Relaxed structures from a DFT study of these cases:
- the Ni-S pair (Ni on Cu's site and S on Cu's site) in Cu (Fm-3m); 108-site supercell
- Ni on Cu's site in Cu (Fm-3m); 108-site supercell
- S on Cu's site in Cu (Fm-3m); 108-site supercell

They can include metastable forms, forms that only their symmetry keeps from distorting, and reference structures, such as a clean host or a free molecule. Many lattices were held, and may come from another functional. Learned potentials proposed many of the starting structures, and made any amorphous part.

A supercell with Ni in place of Cu and S in place of Cu (106 Cu, 1 Ni and 1 S atoms), relaxed in r2SCAN:
108
Lattice="0 0 10.7158 10.7158 0 0 0 10.7158 0" pbc="T T T"
Cu 0.018 0.006 0
Cu 3.573 0.01 0
Ni 7.141 0.003 0
Cu 1.79 1.788 0
Cu 5.362 1.782 0
Cu 8.926 1.807 0
Cu 0.012 3.566 0
Cu 3.575 3.568 0
Cu 7.134 3.57 0
Cu 1.802 5.342 0
Cu 8.938 5.339 0
Cu 5.356 5.354 0
Cu 0.035 7.109 0
Cu 3.578 7.132 0
Cu 7.138 7.126 0
Cu 1.805 8.922 0
Cu 5.337 8.934 0
S 8.705 9.154 0
Cu 1.784 0.003 1.789
Cu 5.358 0.011 1.785
Cu 8.932 0.032 1.835
Cu 0.004 1.79 1.79
Cu 3.568 1.793 1.789
Cu 7.133 1.786 1.785
Cu 1.788 3.573 1.79
Cu 5.351 3.576 1.789
Cu 8.927 3.568 1.796
Cu 0.005 5.354 1.789
Cu 3.571 5.355 1.79
Cu 7.141 5.36 1.789
Cu 1.79 7.139 1.789
Cu 5.354 7.14 1.79
Cu 8.94 7.117 1.805
Cu 0.027 8.92 1.805
Cu 3.576 8.933 1.796
Cu 7.112 8.927 1.835
Cu 0.005 0.003 3.578
Cu 3.569 0.009 3.572
Cu 7.133 0.011 3.584
Cu 1.789 1.792 3.575
Cu 5.348 1.796 3.576
Cu 8.926 1.796 3.584
Cu 0.004 3.573 3.576
Cu 3.569 3.575 3.576
Cu 7.135 3.575 3.572
Cu 8.929 5.345 3.579
Cu 1.788 5.356 3.576
Cu 5.352 5.355 3.575
Cu 0.004 7.14 3.574
Cu 3.571 7.14 3.576
Cu 7.141 7.139 3.578
Cu 1.799 8.93 3.579
Cu 5.348 8.933 3.584
Cu 8.938 8.922 3.602
Cu 1.79 0.007 5.358
Cu 5.346 0.01 5.358
Cu 8.929 0.011 5.358
Cu 0.005 1.793 5.358
Cu 3.568 1.795 5.358
Cu 7.134 1.798 5.358
Cu 1.789 3.574 5.358
Cu 5.348 3.576 5.358
Cu 8.929 3.572 5.358
Cu 0.005 5.354 5.358
Cu 3.57 5.355 5.358
Cu 7.137 5.354 5.358
Cu 1.789 7.139 5.358
Cu 5.351 7.139 5.358
Cu 8.932 7.125 5.358
Cu 0.019 8.927 5.358
Cu 3.572 8.931 5.358
Cu 7.133 8.931 5.358
Cu 0.005 0.003 7.138
Cu 3.569 0.009 7.144
Cu 7.133 0.011 7.131
Cu 1.789 1.792 7.141
Cu 5.348 1.796 7.139
Cu 8.926 1.796 7.132
Cu 0.004 3.573 7.14
Cu 3.569 3.575 7.14
Cu 7.135 3.575 7.144
Cu 8.929 5.345 7.136
Cu 1.788 5.356 7.14
Cu 5.352 5.355 7.141
Cu 0.004 7.14 7.142
Cu 3.571 7.14 7.14
Cu 7.141 7.139 7.138
Cu 1.799 8.93 7.136
Cu 5.348 8.933 7.132
Cu 8.938 8.922 7.114
Cu 1.784 0.003 8.927
Cu 5.358 0.011 8.931
Cu 8.932 0.032 8.881
Cu 0.004 1.79 8.926
Cu 3.568 1.793 8.927
Cu 7.133 1.786 8.931
Cu 1.788 3.573 8.925
Cu 5.351 3.576 8.927
Cu 8.927 3.568 8.92
Cu 0.005 5.354 8.927
Cu 3.571 5.355 8.925
Cu 7.141 5.36 8.927
Cu 1.79 7.139 8.927
Cu 5.354 7.14 8.926
Cu 8.94 7.117 8.91
Cu 0.027 8.92 8.91
Cu 3.576 8.933 8.92
Cu 7.112 8.927 8.881

A supercell with Ni in place of Cu and S in place of Cu (106 Cu, 1 Ni and 1 S atoms), relaxed in r2SCAN:
108
Lattice="0 0 10.7158 10.7158 0 0 0 10.7158 0" pbc="T T T"
S 3.529 0 0
Ni 7.187 0 0
Cu 10.69 0 0
Cu 1.757 1.815 0
Cu 5.396 1.8 0
Cu 8.926 1.793 0
Cu 3.577 3.597 0
Cu 7.153 3.579 0
Cu 10.706 3.579 0
Cu 1.774 5.358 0
Cu 5.373 5.358 0
Cu 8.929 5.358 0
Cu 3.577 7.119 0
Cu 7.153 7.136 0
Cu 10.706 7.136 0
Cu 1.757 8.901 0
Cu 5.396 8.916 0
Cu 8.926 8.922 0
Cu 1.757 0 1.815
Cu 5.396 0 1.8
Cu 8.926 0 1.793
Cu 3.573 1.81 1.81
Cu 7.152 1.784 1.784
Cu 10.71 1.791 1.791
Cu 1.781 3.576 1.791
Cu 5.364 3.573 1.788
Cu 8.929 3.577 1.791
Cu 3.573 5.358 1.799
Cu 7.147 5.358 1.791
Cu 10.71 5.358 1.792
Cu 1.781 7.139 1.791
Cu 5.364 7.142 1.788
Cu 8.929 7.139 1.791
Cu 3.573 8.906 1.81
Cu 7.152 8.932 1.784
Cu 10.71 8.925 1.791
Cu 3.577 0 3.597
Cu 7.153 0 3.579
Cu 10.706 0 3.579
Cu 1.781 1.791 3.576
Cu 5.364 1.788 3.573
Cu 8.929 1.791 3.577
Cu 3.572 3.578 3.578
Cu 7.147 3.574 3.574
Cu 10.71 3.577 3.577
Cu 1.781 5.358 3.576
Cu 5.363 5.358 3.575
Cu 8.928 5.358 3.578
Cu 3.572 7.137 3.578
Cu 7.147 7.142 3.574
Cu 10.71 7.139 3.577
Cu 1.781 8.925 3.576
Cu 5.364 8.928 3.573
Cu 8.929 8.924 3.577
Cu 1.774 0 5.358
Cu 5.373 0 5.358
Cu 8.929 0 5.358
Cu 3.573 1.799 5.358
Cu 7.147 1.791 5.358
Cu 10.71 1.792 5.358
Cu 1.781 3.576 5.358
Cu 5.363 3.575 5.358
Cu 8.928 3.578 5.358
Cu 3.572 5.358 5.358
Cu 7.146 5.358 5.358
Cu 10.71 5.358 5.358
Cu 1.781 7.14 5.358
Cu 5.363 7.14 5.358
Cu 8.928 7.138 5.358
Cu 3.573 8.917 5.358
Cu 7.147 8.924 5.358
Cu 10.71 8.924 5.358
Cu 3.577 0 7.119
Cu 7.153 0 7.136
Cu 10.706 0 7.136
Cu 1.781 1.791 7.139
Cu 5.364 1.788 7.142
Cu 8.929 1.791 7.139
Cu 3.572 3.578 7.137
Cu 7.147 3.574 7.142
Cu 10.71 3.577 7.139
Cu 1.781 5.358 7.14
Cu 5.363 5.358 7.14
Cu 8.928 5.358 7.138
Cu 3.572 7.137 7.137
Cu 7.147 7.142 7.142
Cu 10.71 7.139 7.139
Cu 1.781 8.925 7.139
Cu 5.364 8.928 7.142
Cu 8.929 8.924 7.139
Cu 1.757 0 8.901
Cu 5.396 0 8.916
Cu 8.926 0 8.922
Cu 3.573 1.81 8.906
Cu 7.152 1.784 8.932
Cu 10.71 1.791 8.925
Cu 1.781 3.576 8.925
Cu 5.364 3.573 8.928
Cu 8.929 3.577 8.924
Cu 3.573 5.358 8.917
Cu 7.147 5.358 8.924
Cu 10.71 5.358 8.924
Cu 1.781 7.139 8.925
Cu 5.364 7.142 8.928
Cu 8.929 7.139 8.924
Cu 3.573 8.906 8.906
Cu 7.152 8.932 8.932
Cu 10.71 8.925 8.925

A supercell with Ni in place of Cu and S in place of Cu (106 Cu, 1 Ni and 1 S atoms), relaxed in r2SCAN:
108
Lattice="0 0 10.7158 10.7158 0 0 0 10.7158 0" pbc="T T T"
Cu 1.793 1.786 0.009
Cu 5.355 1.778 0.009
Cu 8.92 1.776 0.026
Cu 0.001 3.573 0.006
Cu 3.574 3.576 0.005
Cu 7.138 3.576 0.005
Cu 1.791 5.363 0.005
Cu 5.354 5.363 0.005
Cu 8.93 5.365 0.009
Cu 0.004 7.146 0.005
Cu 3.575 7.147 0.005
Cu 7.139 7.143 0.004
Cu 1.791 8.926 0.005
Cu 5.362 8.934 0.003
Cu 8.922 8.927 0.009
Cu 0.004 10.71 0.005
Cu 3.571 10.71 0.004
Ni 7.14 10.712 0.005
Cu 0.011 1.784 1.785
Cu 3.572 1.785 1.786
Cu 7.129 1.777 1.777
Cu 1.791 3.578 1.786
Cu 5.353 3.577 1.785
Cu 8.928 3.583 1.785
Cu 0.006 5.363 1.786
Cu 3.573 5.365 1.786
Cu 7.138 5.362 1.785
Cu 1.793 7.145 1.786
Cu 5.354 7.146 1.784
Cu 8.929 7.144 1.786
Cu 0.005 8.925 1.785
Cu 3.574 8.926 1.784
Cu 7.138 8.932 1.778
Cu 1.79 10.71 1.785
Cu 5.36 10.71 1.778
Cu 8.921 10.701 1.777
Cu 8.927 1.783 3.54
Cu 1.793 1.786 3.563
Cu 5.35 1.785 3.562
Cu 0.004 3.576 3.566
Cu 3.572 3.578 3.567
Cu 7.138 3.574 3.564
Cu 1.791 5.363 3.568
Cu 5.354 5.363 3.567
Cu 8.93 5.365 3.563
Cu 0.006 7.144 3.567
Cu 3.573 7.145 3.566
Cu 7.139 7.146 3.565
Cu 1.791 8.926 3.567
Cu 5.354 8.926 3.566
Cu 8.929 8.922 3.562
Cu 0.002 10.71 3.564
Cu 3.574 10.711 3.565
Cu 7.138 10.71 3.566
Cu 0.026 1.786 5.33
Cu 3.572 1.786 5.345
Cu 7.116 1.785 5.329
Cu 8.929 3.598 5.33
Cu 8.93 7.144 5.345
Cu 8.929 10.687 5.329
Cu 1.79 3.577 5.354
Cu 5.353 3.577 5.353
Cu 0.005 5.362 5.354
Cu 3.573 5.363 5.353
Cu 7.139 5.361 5.354
Cu 1.791 7.145 5.353
Cu 5.354 7.145 5.353
Cu 0.005 8.925 5.353
Cu 3.573 8.926 5.353
Cu 7.139 8.925 5.354
Cu 1.789 10.711 5.354
Cu 5.353 10.711 5.354
Cu 1.813 1.786 7.145
Cu 5.33 1.786 7.146
S 8.929 1.785 7.124
Cu 0.026 3.598 7.145
Cu 3.572 3.586 7.145
Cu 7.118 3.595 7.147
Cu 1.794 5.366 7.145
Cu 5.351 5.366 7.145
Cu 8.93 5.385 7.145
Cu 0.014 7.144 7.145
Cu 3.573 7.145 7.146
Cu 7.131 7.146 7.146
Cu 1.794 8.923 7.145
Cu 5.351 8.923 7.145
Cu 8.929 8.902 7.146
Cu 0.023 10.69 7.147
Cu 3.574 10.703 7.146
Cu 7.118 10.69 7.144
Cu 3.573 1.786 8.945
Cu 1.79 3.576 8.936
Cu 5.354 3.575 8.936
Cu 0.004 5.362 8.936
Cu 3.573 5.363 8.937
Cu 7.14 5.361 8.935
Cu 1.791 7.145 8.937
Cu 5.355 7.146 8.937
Cu 8.93 7.145 8.945
Cu 0.003 8.926 8.936
Cu 3.574 8.927 8.937
Cu 7.141 8.933 8.941
Cu 1.789 10.712 8.935
Cu 5.361 10.712 8.941
Cu 0.024 1.785 8.957
Cu 7.119 1.779 8.965
Cu 8.929 3.596 8.957
Cu 8.922 10.691 8.965
